Relaxed structures from a DFT study of an extra N atom in amorphous Ta50C25N25

They can include metastable forms, forms that only their symmetry keeps from distorting, and reference structures, such as a clean host or a free molecule. Many lattices were held, and may come from another functional. Learned potentials proposed many of the starting structures, and made any amorphous part.

A cell of the glass after its guest was taken out (28 C, 28 N and 56 Ta atoms), relaxed in r2SCAN:
112
Lattice="11.3473 -0.2219 0.231 -0.2221 11.0636 -0.0803 0.2305 -0.0804 10.8568" pbc="T T T"
Ta 5.819 3.242 0.23
Ta 1.185 8.074 0.184
C 3.99 10.536 0.192
N 10.292 0.602 0.346
Ta 10.09 6.441 0.298
C 7.973 2.372 0.445
N 4.768 5.107 0.682
Ta 6.746 6.07 0.838
Ta 2.953 6.1 0.893
Ta 7.388 9.012 0.878
C 0.641 5.953 1.089
Ta 10.457 9.677 1.086
Ta 2.076 10.471 1.204
C 8.69 5.12 1.274
C 3.113 8.296 1.262
N 4.253 2.614 1.446
Ta 8.613 0.683 1.584
N 5.754 7.935 1.608
Ta 0.189 1.686 1.65
C 0.735 9.042 2.112
Ta 4.763 9.817 2.116
Ta 10.444 4.222 2.235
Ta 7.626 3.422 2.395
N 7.084 10.426 2.529
Ta 4.698 4.351 2.638
N 1.656 0.747 2.742
C 10.287 -0.003 2.9
Ta 1.64 4.85 2.901
C 6.509 5.463 2.926
Ta 11.157 7.037 2.982
Ta 3.383 1.671 3.085
C 3.566 6.203 3.06
N 5.018 0.535 3.236
Ta 8.477 6.254 3.227
Ta 2.525 8.054 3.243
N 0.284 3.168 3.262
Ta 5.477 7.219 3.586
N 9.051 4.07 3.798
Ta 8.624 9.738 3.793
Ta 0.352 10.355 3.829
N 6.049 3.058 3.902
N 3.067 3.625 3.925
Ta 6.826 1.045 4.01
N 7.598 7.983 4.036
N 1.196 6.524 4.104
Ta 10.016 1.728 4.284
C 4.122 9.009 4.307
N 9.898 6.656 4.69
Ta 6.718 4.775 4.984
N 0.218 0.946 5.204
C 2.952 1.441 5.174
Ta 1.32 2.892 5.16
Ta 4.458 -0.01 5.267
C 8.564 0.202 5.273
Ta 2.786 5.668 5.276
C 4.803 5.377 5.412
C 5.068 8.817 5.427
Ta 4.501 3.061 5.647
Ta 0.06 7.65 5.575
Ta 9.584 4.749 5.665
Ta 8.344 7.529 6.002
C 0.76 9.698 6.045
C 6.095 1.248 6.076
N 10.427 2.86 6.067
N 7.867 3.534 6.062
Ta 2.743 8.929 6.191
Ta 10.01 10.246 6.347
Ta 6.838 10.2 6.398
C 1.322 4.582 6.601
Ta 1.821 0.581 6.713
C 0.179 5.528 6.653
N 3.023 7 6.734
Ta 5.197 7.06 6.666
Ta 8.262 1.695 6.752
C 7.044 5.825 6.947
C 3.511 10.654 7.16
C 9.946 8.274 7.312
C 8.444 5.772 7.374
N 7.05 8.435 7.47
C 4.696 3.537 7.798
Ta 4.953 1.232 7.897
Ta 6.844 3.879 7.855
Ta 10.957 3.358 7.992
Ta 2.515 3.369 8.073
N 7.678 0.134 8.236
Ta 10.311 6.327 8.246
Ta 0.282 9.302 8.323
N 8.787 2.802 8.49
N 10.322 10.746 8.518
Ta 2.701 7.05 8.703
Ta 8.574 9.359 8.705
C 4.899 6.99 8.784
Ta 7.007 6.815 8.873
Ta 3.01 10.048 9.094
N 0.513 7.354 9.224
Ta 4.708 4.982 9.443
Ta 9.169 1.032 9.569
N 2.622 5.108 9.562
Ta 0.806 0.965 9.731
N 10.674 4.721 9.657
N 5.659 1.635 9.827
C 6.938 4.769 9.82
Ta 5.96 10.746 9.906
N 2.168 2.531 10
C 8.617 7.539 10.146
C 1.117 9.994 10.242
Ta 8.801 3.925 10.272
Ta 0.953 4.16 10.408
Ta 4.768 8.204 10.55
C 9.555 8.473 10.615
N 7.912 10.59 10.553
Ta 3.74 1.53 10.684

A cell of the glass after its guest was taken out (28 C, 28 N and 56 Ta atoms), relaxed in r2SCAN:
112
Lattice="11.3473 -0.2219 0.231 -0.2221 11.0636 -0.0803 0.2305 -0.0804 10.8568" pbc="T T T"
Ta 1.207 8.061 0.124
C 4.029 10.549 0.143
Ta 5.822 3.201 0.243
N 10.394 0.611 0.286
Ta 10.084 6.444 0.326
C 8.002 2.351 0.428
N 4.757 5.041 0.71
Ta 6.712 6.022 0.841
Ta 7.436 8.979 0.825
Ta 2.979 6.081 0.909
Ta 10.51 9.68 1.036
C 0.657 5.962 1.101
C 3.133 8.269 1.232
Ta 2.127 10.443 1.157
C 8.699 5.096 1.267
Ta 8.666 0.665 1.545
N 4.263 2.549 1.486
N 5.779 7.9 1.541
Ta 0.264 1.677 1.608
Ta 4.844 9.796 2.033
C 0.784 9.027 2.063
Ta 10.47 4.205 2.248
Ta 7.639 3.401 2.382
N 7.136 10.403 2.483
N 1.731 0.762 2.709
Ta 4.693 4.3 2.678
C 10.342 -0.011 2.844
Ta 1.65 4.811 2.942
C 6.509 5.419 2.927
Ta 11.184 7.049 2.967
Ta 3.47 1.622 3.116
C 3.571 6.147 3.102
N 5.059 0.474 3.226
Ta 8.486 6.221 3.194
Ta 2.571 8.03 3.222
N 0.3 3.156 3.276
Ta 5.532 7.207 3.547
Ta 8.661 9.713 3.74
Ta 0.416 10.37 3.746
N 9.063 4.07 3.784
N 6.064 3.021 3.908
Ta 6.919 1.028 3.98
N 7.599 7.962 3.959
N 3.005 3.465 4.06
N 1.219 6.537 4.111
Ta 10.054 1.707 4.237
C 4.211 8.957 4.252
N 9.893 6.69 4.65
Ta 6.691 4.744 4.98
N 0.265 0.951 5.122
Ta 4.678 -0.09 5.222
C 8.62 0.187 5.235
Ta 1.157 2.969 5.321
Ta 2.767 5.609 5.331
C 5.12 8.771 5.398
C 4.771 5.288 5.45
Ta 0.053 7.676 5.539
Ta 4.421 3.01 5.647
Ta 9.563 4.789 5.651
Ta 8.288 7.511 5.942
N 10.36 2.883 6.042
C 0.778 9.702 6.004
C 6.185 1.226 6.057
N 7.856 3.533 6.057
Ta 2.767 8.993 6.093
Ta 10.055 10.239 6.304
Ta 6.925 10.178 6.375
Ta 1.916 0.623 6.492
C 0.073 5.649 6.65
Ta 5.188 7.021 6.624
N 2.978 7.087 6.642
Ta 8.32 1.704 6.712
C 1.218 4.741 6.688
C 7.022 5.819 6.94
C 3.564 10.685 7.062
C 9.95 8.282 7.246
C 8.416 5.781 7.354
N 7.084 8.434 7.479
C 1.001 2.106 7.59
Ta 4.99 1.23 7.831
C 4.736 3.514 7.828
Ta 6.849 3.866 7.859
Ta 10.897 3.338 8.008
Ta 2.554 3.487 8.081
N 7.721 0.127 8.204
Ta 10.213 6.422 8.275
Ta 0.33 9.336 8.272
N 8.782 2.791 8.481
N 10.297 10.698 8.473
Ta 2.715 6.962 8.63
C 4.874 6.98 8.745
Ta 8.611 9.338 8.697
Ta 6.988 6.808 8.863
Ta 3.031 10.113 9.023
N 0.544 7.382 9.164
Ta 0.838 0.988 9.523
Ta 9.195 1.022 9.548
Ta 4.73 4.964 9.46
N 2.634 5.134 9.621
N 10.667 4.786 9.659
N 5.679 1.631 9.784
C 6.948 4.748 9.826
Ta 6.001 10.758 9.862
N 2.121 2.582 10.102
C 8.7 7.499 10.068
C 1.163 9.996 10.191
Ta 8.814 3.916 10.279
Ta 0.936 4.247 10.435
Ta 4.761 8.217 10.501
N 7.958 10.574 10.523
Ta 3.727 1.549 10.62
C 9.597 8.455 10.597

A cell of the glass after its guest was taken out (28 C, 28 N and 56 Ta atoms), relaxed in r2SCAN:
112
Lattice="11.3473 -0.2219 0.231 -0.2221 11.0636 -0.0803 0.2305 -0.0804 10.8568" pbc="T T T"
Ta 1.283 8.047 0.157
C 4.119 10.543 0.185
N 10.418 0.63 0.294
Ta 5.823 3.172 0.265
Ta 10.154 6.56 0.255
C 7.997 2.34 0.479
N 4.766 5.007 0.757
Ta 2.983 6.027 0.945
Ta 6.666 5.979 0.926
Ta 7.723 8.936 0.862
Ta 10.574 9.661 1.046
C 0.678 5.95 1.104
Ta 2.26 10.378 1.196
C 8.705 5.185 1.286
C 3.239 8.203 1.28
N 4.251 2.544 1.508
Ta 8.7 0.631 1.582
Ta 0.308 1.751 1.557
N 5.944 7.881 1.585
N 9.322 8.011 2.081
C 0.867 9.042 2.084
Ta 4.936 9.698 2.154
Ta 10.441 4.269 2.275
Ta 7.643 3.389 2.427
N 7.182 10.345 2.494
N 1.765 0.8 2.639
Ta 4.683 4.277 2.735
C 10.387 -0.036 2.858
Ta 11.108 7.154 2.891
Ta 1.614 4.834 2.964
C 6.548 5.385 2.996
C 3.543 6.117 3.148
N 5.086 0.444 3.247
Ta 3.498 1.6 3.151
Ta 2.581 8.001 3.245
N 0.259 3.127 3.262
Ta 8.483 6.223 3.263
Ta 5.544 7.165 3.648
Ta 0.461 10.423 3.71
N 9.047 4.051 3.818
Ta 8.739 9.57 3.779
N 6.056 2.967 3.923
Ta 6.946 0.968 4.006
N 2.979 3.453 4.049
N 1.097 6.54 4.075
N 7.531 7.907 4.114
Ta 10.027 1.67 4.256
C 4.218 8.925 4.293
Ta 6.639 4.703 5.022
N 0.263 0.937 5.137
Ta 4.448 10.928 5.152
C 8.622 0.137 5.266
Ta 1.124 2.95 5.304
C 4.737 5.325 5.403
Ta 2.712 5.663 5.358
C 5.088 8.732 5.474
Ta 4.336 3.032 5.671
Ta 9.501 4.731 5.691
Ta 11.28 7.478 5.672
Ta 8.294 7.486 6.027
C 0.763 9.643 5.999
C 6.158 1.195 6.085
N 10.318 2.808 6.097
N 7.819 3.502 6.102
Ta 2.741 8.928 6.13
Ta 10.069 10.217 6.288
Ta 6.912 10.165 6.403
Ta 1.903 0.584 6.473
C 1.135 4.757 6.645
Ta 8.339 1.686 6.734
N 3.003 7.038 6.726
Ta 5.177 7.003 6.691
C 11.355 5.439 6.801
C 7 5.797 6.986
C 3.527 10.663 7.049
C 9.951 8.278 7.267
C 8.399 5.74 7.394
N 7.084 8.414 7.514
C 1.074 2.145 7.596
Ta 4.927 1.23 7.821
C 4.752 3.531 7.845
Ta 2.592 3.616 7.869
Ta 6.871 3.866 7.922
Ta 10.89 3.333 8.031
N 7.751 0.152 8.216
Ta 10.201 6.424 8.253
Ta 0.293 9.323 8.349
N 10.283 10.75 8.447
N 8.79 2.812 8.529
Ta 2.734 6.946 8.696
Ta 8.615 9.364 8.665
C 4.904 6.956 8.828
Ta 7.013 6.793 8.924
Ta 3.031 10.078 9.03
N 0.58 7.346 9.191
Ta 0.808 1.013 9.361
Ta 4.731 4.932 9.494
Ta 9.196 1.062 9.598
N 2.633 5.041 9.631
N 10.68 4.782 9.656
N 5.632 1.645 9.763
C 6.963 4.753 9.896
Ta 6.028 10.818 9.871
C 8.813 7.534 9.965
C 1.227 10.045 10.236
Ta 8.835 3.947 10.369
C 9.756 8.556 10.354
Ta 0.947 4.209 10.476
N 7.954 10.557 10.547
Ta 4.829 8.238 10.556
Ta 3.713 1.484 10.738
N 1.794 2.317 10.714

A cell of the glass with one added N atom (28 C, 29 N and 56 Ta atoms), relaxed in r2SCAN:
113
Lattice="11.3473 -0.2219 0.231 -0.2221 11.0636 -0.0803 0.2305 -0.0804 10.8568" pbc="T T T"
Ta 5.808 3.198 0.227
Ta 1.215 8.053 0.179
C 4.063 10.552 0.176
N 10.395 0.64 0.279
Ta 10.111 6.427 0.311
C 7.96 2.343 0.433
N 4.777 5.067 0.698
Ta 6.732 6.035 0.857
Ta 2.967 6.074 0.896
Ta 7.48 8.99 0.859
Ta 10.531 9.703 1.032
C 0.673 5.923 1.094
Ta 2.227 10.354 1.238
C 8.713 5.091 1.274
C 3.168 8.225 1.268
N 4.235 2.588 1.441
Ta 0.288 1.746 1.545
Ta 8.669 0.671 1.57
N 5.832 7.922 1.607
C 0.779 9.011 2.079
Ta 10.46 4.181 2.24
Ta 4.821 9.77 2.219
Ta 7.64 3.394 2.384
N 7.135 10.425 2.496
N 1.731 0.759 2.615
Ta 4.71 4.32 2.65
C 10.342 0.013 2.843
Ta 1.649 4.821 2.916
C 6.546 5.412 2.921
Ta 11.185 7.028 2.973
Ta 3.422 1.652 3.119
C 3.595 6.178 3.064
N 5.06 0.546 3.217
Ta 8.501 6.209 3.21
N 0.324 3.108 3.271
Ta 2.556 8.013 3.259
Ta 5.527 7.169 3.631
Ta 0.344 10.37 3.722
N 9.078 4.01 3.8
Ta 8.673 9.698 3.759
N 6.035 3.026 3.926
N 3.054 3.606 3.947
Ta 6.884 1.008 4.032
N 7.615 7.956 3.982
N 1.208 6.478 4.108
Ta 10.003 1.731 4.242
C 4.212 8.962 4.296
N 9.901 6.648 4.668
Ta 6.715 4.75 4.981
N 0.232 0.887 5.138
Ta 4.55 -0.074 5.238
C 3.03 1.427 5.195
C 8.607 0.161 5.263
Ta 1.305 2.801 5.273
Ta 2.779 5.622 5.314
C 4.818 5.396 5.351
C 5.091 8.793 5.492
Ta 0.07 7.607 5.555
Ta 4.463 3.092 5.653
Ta 9.567 4.754 5.655
Ta 8.316 7.487 5.965
C 0.806 9.59 5.98
C 6.1 1.199 6.138
N 10.347 2.815 6.067
N 7.846 3.506 6.056
Ta 2.816 8.845 6.214
Ta 10.057 10.178 6.3
Ta 6.886 10.188 6.436
Ta 1.853 0.406 6.618
C 1.226 4.657 6.569
C 0.1 5.576 6.624
Ta 8.335 1.691 6.73
Ta 5.229 7.029 6.688
N 3.046 6.93 6.763
C 7.048 5.802 6.971
N 3.488 10.648 7.111
C 9.973 8.233 7.277
C 8.446 5.737 7.373
C 1.088 2.095 7.549
N 7.102 8.415 7.501
C 4.781 3.56 7.804
Ta 4.838 1.241 7.918
Ta 2.61 3.556 7.915
Ta 6.881 3.849 7.875
Ta 10.921 3.295 7.984
N 7.779 0.128 8.229
Ta 10.268 6.348 8.274
Ta 0.322 9.259 8.328
N 8.794 2.806 8.493
N 10.299 10.682 8.471
Ta 2.77 7.084 8.739
Ta 8.632 9.346 8.708
C 4.941 6.974 8.826
Ta 7.039 6.795 8.9
Ta 3.037 10.033 9.063
N 0.541 7.338 9.229
Ta 0.793 0.988 9.359
Ta 4.742 4.953 9.456
Ta 9.186 1.05 9.58
N 2.657 5.042 9.569
N 10.691 4.725 9.654
N 5.671 1.63 9.759
C 6.958 4.75 9.843
Ta 6.003 10.763 9.87
C 8.725 7.506 10.099
Ta 8.819 3.921 10.291
C 1.198 10.064 10.26
Ta 0.982 4.187 10.44
N 7.953 10.572 10.549
Ta 4.852 8.225 10.588
C 9.635 8.466 10.603
Ta 3.699 1.495 10.676
N 1.776 2.29 10.706

A cell of the glass after its guest was taken out (28 C, 28 N and 56 Ta atoms), relaxed in r2SCAN:
112
Lattice="11.3473 -0.2219 0.231 -0.2221 11.0636 -0.0803 0.2305 -0.0804 10.8568" pbc="T T T"
C 4.051 10.535 0.117
Ta 5.832 3.202 0.24
Ta 1.218 8.046 0.166
N 10.396 0.632 0.292
Ta 10.114 6.437 0.308
C 7.991 2.35 0.45
N 4.779 5.064 0.692
Ta 6.748 6.046 0.847
Ta 2.964 6.055 0.886
Ta 7.46 8.991 0.851
Ta 10.538 9.704 1.033
C 0.669 5.92 1.095
Ta 2.227 10.349 1.196
C 8.716 5.104 1.281
C 3.163 8.22 1.262
N 4.238 2.569 1.445
Ta 8.668 0.669 1.59
Ta 0.283 1.745 1.556
N 5.816 7.915 1.582
C 0.783 9.008 2.075
Ta 10.459 4.186 2.24
Ta 4.803 9.732 2.226
Ta 7.639 3.386 2.403
N 7.116 10.43 2.497
N 1.748 0.756 2.594
Ta 4.713 4.314 2.641
C 10.341 0.008 2.855
Ta 1.642 4.799 2.912
C 6.549 5.401 2.909
C 3.578 6.158 3.039
Ta 11.18 7.018 2.968
Ta 3.413 1.656 3.138
N 5.015 0.506 3.241
Ta 8.493 6.216 3.217
N 0.31 3.096 3.288
Ta 2.54 8.003 3.259
Ta 5.496 7.141 3.593
Ta 0.335 10.357 3.73
N 9.076 4.023 3.8
Ta 8.658 9.699 3.772
N 6.035 3.025 3.931
Ta 6.862 0.985 4.042
N 3.054 3.592 3.952
N 7.596 7.961 4.003
N 1.193 6.456 4.093
Ta 10.027 1.72 4.268
C 4.258 8.914 4.269
N 9.899 6.643 4.668
Ta 6.722 4.769 4.981
Ta 4.511 -0.117 5.224
N 0.246 0.89 5.155
C 8.553 0.143 5.286
C 3.045 1.411 5.268
Ta 1.329 2.797 5.286
C 4.828 5.439 5.312
Ta 2.773 5.639 5.296
Ta 4.484 3.104 5.624
Ta 0.077 7.618 5.552
C 5.018 8.848 5.564
Ta 9.568 4.757 5.654
Ta 8.318 7.515 5.974
C 0.739 9.618 5.988
C 6.045 1.204 6.128
N 10.352 2.82 6.072
N 7.845 3.508 6.055
Ta 2.714 8.823 6.123
Ta 10.035 10.193 6.309
Ta 6.763 10.197 6.485
Ta 1.88 0.387 6.644
C 1.252 4.654 6.576
C 0.115 5.572 6.636
Ta 8.291 1.683 6.745
Ta 5.214 7.061 6.686
N 3.104 6.938 6.758
C 7.053 5.833 6.949
C 9.959 8.24 7.275
C 8.453 5.758 7.368
N 7.093 8.429 7.52
C 1.104 2.092 7.579
C 4.821 3.65 7.745
Ta 2.644 3.55 7.903
Ta 6.932 3.896 7.885
Ta 4.995 1.413 7.959
Ta 10.934 3.283 7.978
N 7.766 0.157 8.237
Ta 10.292 6.344 8.267
Ta 0.34 9.242 8.294
N 8.824 2.805 8.496
N 10.311 10.687 8.475
Ta 2.753 7.034 8.714
Ta 8.643 9.355 8.724
C 4.936 6.968 8.824
Ta 7.044 6.81 8.889
Ta 3.021 10.086 9.002
N 0.54 7.33 9.227
Ta 0.815 0.956 9.402
Ta 4.757 4.947 9.447
Ta 9.203 1.043 9.581
N 2.659 5.029 9.563
N 10.707 4.713 9.657
N 5.74 1.599 9.84
Ta 6.008 10.707 9.802
C 6.979 4.762 9.852
C 8.698 7.518 10.121
C 1.212 10.031 10.225
Ta 8.84 3.917 10.309
Ta 0.99 4.186 10.458
N 7.941 10.585 10.549
Ta 4.813 8.222 10.57
C 9.627 8.469 10.608
Ta 3.73 1.48 10.662
N 1.793 2.281 10.703
